Computed values

| Crystal | System | Theory | Remark | Spin-state splitting E$_{triplet}$ − E$_{quintet}$ (no ZPE) [eV] |
|---|---|---|---|---|
| gaseous Os(OH)⁻ | quintet, anion of: hydroxoosmium | r²SCAN-D4//ωB97X-D3(BJ) | - | 0.34 |
| gaseous MnH(CO)2 | name: dicarbonylhydridomanganese | PBE0-D3(BJ)//ωB97X-D3(BJ) | a ground state's spin is unsure | 0.36 |
| gaseous MoMe3⁻ | quintet, anion of: trimethylmolybdenum | r²SCAN-D4//ωB97X-D3(BJ) | the triplet is spin-contaminated, so the true gap may differ much; a ground state's spin is unsure | -0.08 |
| gaseous CoCl(NH2)⁺ | quintet, cation of: amidochlorocobalt | PBE0-D3(BJ)//ωB97X-D3(BJ) | the triplet is spin-contaminated, so the true gap may differ much; a ground state's spin is unsure | 0.15 |
| gaseous Ru(dmae)⁻ | quintet, anion of: (2-dimethylaminoethoxo)ruthenium | r²SCAN-D4//ωB97X-D3(BJ) | - | 0.36 |
| gaseous OsCl3⁻ | quintet, anion of: osmium trichloride | B2GP-PLYP-D3(BJ)//ωB97X-D3(BJ) | - | 0.37 |
| gaseous NbI2⁻ | quintet, anion of: niobium diiodide | PBE0-D3(BJ)//ωB97X-D3(BJ) | - | 0.71 |
| gaseous OsF2 | name: osmium difluoride | B2GP-PLYP-D3(BJ)//ωB97X-D3(BJ) | the triplet is spin-contaminated, so the true gap may differ much | 0.57 |